DFT results

r²SCAN+rVV10 predicts that cubic Cd2Ti4N (space group Fd-3m, No. 227) has an E_form of -0.45 eV per atom.